Simulation summary

low-density a-InGaZnO4 (ρ = 5.24 g/cm³), Ga atom (bonded to 4 O; 3.48 Å from the defect) at interstitial H (charge +1; as a hydroxyl; nearest metals Ga at 2.4 Å, Ga at 2.5 Å, Ga at 2.5 Å, Ga at 2.6 Å and Zn at 2.8 Å) by LAK on r2SCAN geometries (remark: such values missed their lab check; a learned potential made the glass; the sign means little, as η is near 1) => quadrupole coupling C_Q of ⁷¹Ga -19.4 MHz